Within DFT-PBE, the point defect S_Al^0 in Al2CS [R-3m] (supercell size: 28 atoms, reference: pure elements) (remark: doubtful: it includes the strain energy of another functional's geometry) is found to have an E_f of 3.5 eV.
A neutral O vacancy (site 1 of 2) in Y3ScO6 [R3] (30-atom cell, from the pure elements) was studied in SevenNet-l3i5 (machine-learned potential), where its E_f equals 7.2 eV.
Within optB88-vdW, the point defect W_Te^0 (next to 3 W) in NbSe2Te2W [P3m1] (supercell size: 24 atoms, reference: pure elements) (remark: doubtful: it includes the strain energy of another functional's geometry) is found to have an E_f of 3.9 eV.
Within DFT (LDA), the point defect V_C^0 in zincblende titanium carbide (32-atom supercell, Ti-rich conditions) is found to have an E_f of 0.4 eV.
The point defect V_Fe^0 in Co2FeNi [I-4m2] (supercell size: 32 atoms, reference: pure elements) was studied in PET-OMat-S (machine-learned potential), where its E_f equals 1.9 eV.
Within DFT (LDA), neutral B on the Cu site in chalcopyrite CuBS₂ (32-atom cell, from the pure elements) (remark: doubtful: it includes the strain energy of another functional's geometry) is found to have an E_f of 4.4 eV.
A neutral S-on-As antisite in Sb2AsS2 [C2/m] (30-atom cell, from the pure elements) was studied in MACE-MPA-0 (machine-learned potential) (remark: doubtful: it includes the strain energy of another functional's geometry), where its E_f equals -0.1 eV.
Within DFT-r2SCAN, a neutral Sn vacancy (site 3 of 3) in Sn3Si7 [Cm] (30-atom cell, Sn-rich) (remark: doubtful) is found to have an E_f of 3.2 eV.